Calculations on the reaction (CH3)2NNH2* → N(CH3)2* + NH2* on Ru(0001) precovered with 1.3 dmpd per nm² (1.59 nm² cell, dmpd: 2,4-dimethylpentadienyl) with harmonic transition-state theory on rev-vdW-DF2 (remark: this method missed its lab check on clean surfaces' barriers; may be too fast, as any rise to the separated fragments isn't counted) yield a log10(k$_{1}$/s⁻¹), forward step, T = 200 °C of 9.1, a log10(k$_{1}$/s⁻¹), forward step, T = 300 °C of 9.8 and a log10(k$_{1}$/s⁻¹), forward step, T = 400 °C of 10.4. With harmonic transition-state theory on optB88-vdW//rev-vdW-DF2, we obtain for the surface step CH$_{3}$OH* → CH$_{3}$* + OH* on Ir (211) precovered by 1.6 (EtCp) per nm² (1.82 nm² of surface per periodic cell) (remark: the same calculation in rev-vdW-DF2 missed its lab check on clean surfaces' barriers) a log10(k$_{1}$/s⁻¹), forward step, T = 200 °C of -0.8, a log10(k$_{1}$/s⁻¹), forward step, T = 300 °C of 1.5, a log10(k$_{1}$/s⁻¹), forward step, T = 400 °C of 3.2, a log10 of the reverse reaction rate per site in s⁻¹ at unit coverages and 300 °C of -8.4 and a log10 of the reactive sticking coefficient at 300 °C, neglecting site blocking by the layer of -8.0. With harmonic transition-state theory on optB88-vdW//rev-vdW-DF2, we obtain for the reaction MoCp(CO)2(NO)* → MoCp(CO)(NO)* + CO* on Mo(111) (remark: the same calculation in rev-vdW-DF2 missed its lab check on barriers; an adsorbate's ring lies on the surface, and has nearly left its metal; it probably has a faster way to split) a log10(k$_{1}$/s⁻¹), forward step, T = 200 °C of 12.0, a log10(k$_{1}$/s⁻¹), forward step, T = 300 °C of 12.3 and a log10(k$_{1}$/s⁻¹), forward step, T = 400 °C of 12.4. Calculations on the reaction Rh(EtCp)(CO)2* → Rh(EtCp)(CO)* + CO* on Rh(111) precovered with 1.3 (EtCp) per nm² (1.57 nm² of surface per periodic cell) with harmonic transition-state theory on optB88-vdW//rev-vdW-DF2 (remark: the same calculation in rev-vdW-DF2 missed its lab check on clean surfaces' barriers; may be too fast, as any rise to the separated fragments isn't counted) yield a log10(k$_{1}$/s⁻¹), forward step, T = 200 °C of 11.7, a log10(k$_{1}$/s⁻¹), forward step, T = 300 °C of 11.8, a log10(k$_{1}$/s⁻¹), forward step, T = 400 °C of 11.9 and a log10 of the reactive sticking coefficient at 300 °C, neglecting site blocking by the layer of 0.0. With harmonic transition-state theory on RPBE//rev-vdW-DF2, we obtain for the reaction Ru(dmbd)(CO)3* → Ru(CH3C(CH2)C(CH2)CH2)(CO)3* + H* on Al-terminated RuAl(100) precovered with 22.3 Ru per nm² (1.61 nm² cell, dmbd: 2,3-dimethylbutadiene) (remark: an adsorbed state may be short-lived; it may split as it lands; the search may have missed a lower arrangement of the layer; may be too fast, as any rise to the separated fragments isn't counted) a log10(k$_{1}$/s⁻¹), forward step, T = 200 °C of 10.5, a log10(k$_{1}$/s⁻¹), forward step, T = 300 °C of 11.0 and a log10(k$_{1}$/s⁻¹), forward step, T = 400 °C of 11.3. With harmonic transition-state theory on RPBE//rev-vdW-DF2, we obtain for the reaction Al(CH3CH(CH2)CH3)(acac)* → Al(CH3CH(CH2)CH3)* + acac* on Al-terminated NiAl(100) (acac: acetylacetonate) a log10(k$_{1}$/s⁻¹), forward step, T = 200 °C of 5.5, a log10(k$_{1}$/s⁻¹), forward step, T = 300 °C of 6.9, a log10(k$_{1}$/s⁻¹), forward step, T = 400 °C of 7.9 and a log10 of the reverse reaction rate per site in s⁻¹ at unit coverages and 300 °C of 4.7. Calculations on the reaction Cu(P(CH3)3)(acac)* → Cu(CH3C(O)CHC(CH2)O)(P(CH3)3)* + H* on Al-terminated θ-CuAl2(001) precovered with 16.4 H per nm² (1.83 nm² cell, acac: acetylacetonate) with harmonic transition-state theory on optB88-vdW//rev-vdW-DF2 (remark: the same calculation in rev-vdW-DF2 missed its lab check on clean surfaces' barriers; the surface itself rearranges; a bond is so stretched that an adsorbate may be little more than its pieces; the layer rearranges into a higher form than its reference, and a lower one may exist; an adsorbed state may be short-lived; it may split as it lands; may include a further rebuilding of the surface; a lower path, on which other bonds change too, may exist; may be too fast, as any rise to the separated fragments isn't counted) yield a log10(k$_{1}$/s⁻¹), forward step, T = 200 °C of -7.8, a log10(k$_{1}$/s⁻¹), forward step, T = 300 °C of -4.2 and a log10(k$_{1}$/s⁻¹), forward step, T = 400 °C of -1.6. Calculations on the reaction HF* → F* + H* on Pt(111) with harmonic transition-state theory on rev-vdW-DF2 (remark: this method missed its lab check on barriers) yield a log10(k$_{1}$/s⁻¹), forward step, T = 200 °C of 3.5, a log10(k$_{1}$/s⁻¹), forward step, T = 300 °C of 4.7, a log10(k$_{1}$/s⁻¹), forward step, T = 400 °C of 5.6, a log10 of the reverse reaction rate per site in s⁻¹ at unit coverages and 300 °C of 10.3 and a log10 of the reactive sticking coefficient at 300 °C of -6.8. Calculations on MoBr$_{2}$_ads + H_ads → MoBr_ads + HBr_ads on mixed Mo/Si-terminated tetragonal MoSi$_{2}$(110) with harmonic transition-state theory on RPBE//rev-vdW-DF2 (remark: no saddle, and the path may rise further) yield a log10(k$_{f}$/s⁻¹) at 200 °C, per site at unit coverages of -6.6, a log10(k$_{f}$/s⁻¹) at 300 °C, per site at unit coverages of -3.2, a log10(k$_{f}$/s⁻¹) at 400 °C, per site at unit coverages of -0.7 and a log10 of the reverse reaction rate per site in s⁻¹ at unit coverages and 300 °C of 9.9. Calculations on the reaction Al(N(CH3)2)(acac)* → Al(N(CH3)2)* + acac* on Al/Cu-terminated η2-CuAl(001) (axes b < c < a) (acac: acetylacetonate) with harmonic transition-state theory on r2SCAN+rVV10//rev-vdW-DF2 (remark: the same calculation in rev-vdW-DF2 missed its lab check on barriers) yield a log10(k$_{1}$/s⁻¹), forward step, T = 200 °C of -7.1, a log10(k$_{1}$/s⁻¹), forward step, T = 300 °C of -3.2, a log10(k$_{1}$/s⁻¹), forward step, T = 400 °C of -0.5 and a log10 of the reverse reaction rate per site in s⁻¹ at unit coverages and 300 °C of 2.6.